Simulation summary

formula	case	method	remark	cross section at the 1st of 2 maxima in the O K-edge NEXAFS spectrum [Mb]	O K-edge XAS peak cross-section (peak 2 of 2) [Mb]
non-crystalline In-Zn oxide of metal composition In:Zn = 1:1	O atom (neighbours Zn at 1.94 Å (which has 5 O), In at 2.09 Å (5 O), In at 2.19 Å (6 O), In at 2.19 Å (6 O)), defect-free, quenched sample 3, 1 eV broadening, energy scale calibrated to ZnO's measured peak	LAK with a full core hole on r2SCAN geometries	not checked against measurements; a learned potential made the glass	1.01	1.13